Calculated properties

compound & space group & case & method & remark & energy of formation [eV] \\
\hline
Na$_{2}$GeO$_{3}$ (sodium germanate) & Cm & neutral native O interstitial, 36-atom host supercell, chemical potentials taken from the elemental phases & DFT-PBEsol & doubtful: it relaxed to a cell whose proportions differ from the given one's by over 8% & 1.40 \\
Mg$_{3}$GaAlN$_{4}$ & Cc & neutral Mg vacancy defect (site 3 of 3), 36-atom host supercell, chemical potentials taken from the elemental phases & DFT-HSE06 & doubtful: it includes the strain energy of another functional's geometry & 4.73 \\
CdHg$_{2}$Zn$_{3}$S$_{6}$ & P3m1 & neutral Hg vacancy defect (site 1 of 2), 48-atom host supercell, chemical potentials taken from the elemental phases & PET-OMAD-S (machine-learned potential) & - & 1.90 \\
In$_{5}$Ga$_{2}$P$_{5}$As$_{2}$ & Cm & neutral antisite Ga on the In sublattice (site 3 of 5), 42-atom host supercell, chemical potentials taken from the elemental phases & MACE-MPA-0 (machine-learned potential) & - & -0.27 \\
Pd$_{3}$NiSe$_{4}$ & P4$_{2}$/m & neutral Ni vacancy defect, 32-atom host supercell, chemical potentials taken from the elemental phases & DFT-HSE06 & doubtful: it includes the strain energy of another functional's geometry & 2.87 \\
Nb$_{3}$Ni$_{5}$Sb$_{5}$ & C2 & neutral antisite Ni on the Nb sublattice (site 2 of 2), 26-atom host supercell, chemical potentials taken from the elemental phases & DFT-r2SCAN & - & 2.56 \\
MgTaRuCo & F-43m & neutral antisite Co on the Mg sublattice, 32-atom host supercell, chemical potentials taken from the elemental phases & PET-OMat-S (machine-learned potential) & - & 1.16 \\
In$_{3}$GaAl$_{4}$P$_{8}$ & Pm & neutral P vacancy defect (site 3 of 8), 32-atom host supercell, chemical potentials taken from the elemental phases & DFT-PBEsol & doubtful & 2.95 \\